Computed values

transition-state theory on rev-vdW-DF2//r2SCAN+rVV10 (no better than guessing on published processes) predicts that the initial uptake of tricarbonyl(trimethylenemethane)ruthenium after the inhibitor benzotriazole (100 Pa; a full layer wherever it stays) on bare Ru(0001) versus amorphous SiO2 with 4.1 OH per nm² (precursor at 10 Pa) (remark: this method missed its lab check on sticking probabilities; first steps on ideal surfaces, not a film's selectivity; one patch of a glass that a learned potential made; the reference surface relaxed to a lower form; the slab has a lower form; this approach missed its lab check on selectivity; uptake on Ru(0001) is rough; uptake on SiO2 is rough) has a log10 of the uptake rate on Ru(0001) over that on SiO2 (150 °C) of 12.2, a log10 of the uptake rate on Ru(0001) over that on SiO2 (250 °C) of 11.0 and a log10 of the uptake rate on Ru(0001) over that on SiO2 (350 °C) of 9.3.